Calculated properties

crystal & symmetry & case & method & remark & result \\
\hline
Ge1 Si2 & Cm & - & PET-OMAD-S (machine-learned potential) & - & atomic volume 20.8 Å^3/atom \\
Bi1 Ga3 Ge1 Te7 & P3m1 & +0.75% (0001) biaxial strain & r2SCAN+rVV10 & - & unit-cell parameter a 4.130 Å; c lattice constant 23.45 Å; mass per unit volume 6.634 g/cm3; average nearest-neighbour interatomic distance 2.847 Å; shortest Ga nearest-neighbour distance 2.726 Å; maximum first-shell Ga–neighbour separation r$_{max}$ 3.064 Å \\
1T-PtSe$_{2}$ & P$\bar{3}$m1 & under biaxial strain of +2% in the (0001) plane, other dimensions fixed & PBE+D3(BJ) & without LO-TO splitting & top zone-centre optical mode 210 cm⁻¹ \\
Ni3Sn2Sb2 & C2/m & -1% biaxial strain in the (100) plane & PET-OMAD-S (machine-learned potential) & - & atomic volume 17.6 Å^3/atom \\